DFT results

Formula & Symmetry & Case & Functional & Remark & Result & observed \\
\hline
ScSiSb & P4/nmm, No. 129 & - & r2SCAN meta-GGA & - & net magnetization 0.00 μB per atom & - \\
CsY₃F₁₀ & Fm3̄m, No. 225 & - & r2SCAN meta-GGA & - & D_calc 4.91 g/cm³; decomposition energy (negative if stable) 5 meV per atom; cohesive energy 5.85 eV/atom & - \\
Zr₂Mo₂C₃(101) slab & C2/m, No. 12 & - & r2SCAN meta-GGA & - & workfunction 3.71 eV & - \\
PdSc₃₂Se₃₂S₁₅ & Cm, No. 8 & - & r²SCANh & - & formation energy from the elements -2.05 eV/atom & - \\
CsAc₃Sb₂Te₂ & R3̄m, No. 166 & - & HSE06 hybrid DFT & - & calculated band gap Eg 0.91 eV & - \\
NdPt₃Be₂ & P6/mmm, No. 191 & - & r2SCAN meta-GGA & - & G 94 GPa; Young's modulus 239 GPa & - \\
K2Th2O5 & C2/m & - & r2SCAN meta-GGA & - & B0 62 GPa & - \\
Y₁₂Co₃₅AlB₂₄ & Cmmm, No. 65 & - & r2SCAN meta-GGA & - & B0 204 GPa & - \\
HfNiAl(0001) slab & P6̄2m, No. 189 & non-spin-polarized & r2SCAN meta-GGA & - & surface energy σ 2.29 J/m^2 & - \\
CdBe₄Te₅ & Cmc2₁, No. 36 & - & an optimally tuned hybrid with spin-orbit coupling & - & calculated band gap Eg 2.78 eV & - \\
Na₃PO₄ & P4̄3n, No. 218 & - & r2SCAN meta-GGA & - & D_calc 2.66 g/cm³; cohesive energy 4.57 eV/atom & Na3PO4 (P-421c): cohesive energy = 4.6 eV per atom (enthalpy of atomisation at 298 K) \\
Ca3C18F2 & Cm & - & r²SCAN+rVV10 & - & D_calc 2.66 g/cm³; decomposition energy (negative if stable) 70 meV per atom; cohesive energy 6.95 eV/atom; total density of states (TDOS) at EF 0.20 per eV per atom & - \\
NiTc₂O₈ & C2/m, No. 12 & - & r²SCAN+U+rVV10 & - & G 14 GPa; Young's modulus 36 GPa & - \\
ZnSc₄Hf(AsO₄)₆(001) slab & Cm, No. 8 & - & r2SCAN meta-GGA & may be polar & surface energy σ 1.36 J/m^2 & - \\
perovskite YGaO₃(100) slab & Pnma, No. 62 & - & r²SCAN+rVV10 & - & surface energy σ 1.79 J/m^2 & - \\
La3YO3(O2)3 & P-1 & - & HSE06 hybrid DFT & - & calculated band gap Eg 5.09 eV & - \\